Compound	Symmetry	Theory	Result
CuK7F9	R3m	r2SCAN meta-GGA	calculated smallest valence-to-conduction band separation at the same k-point 1.42 eV
Pd3Rb2S4	Fmmm	HSEsol	calculated smallest valence-to-conduction band separation at the same k-point 2.35 eV; volumetric mass density 4.69 g/cm3; E_compound − E_competing phases -68 meV per atom
C15 Be2Cu	-	r2SCAN meta-GGA	calculated VBM–CBM gap 0.00 eV
Rh2CeSi	Cmcm	DFT (PBE)	volumetric mass density 8.46 g/cm3; E_compound − E_competing phases -17 meV per atom; energy of cohesion 6.08 eV atom⁻¹; density of states at the Fermi level 1.31 per eV per atom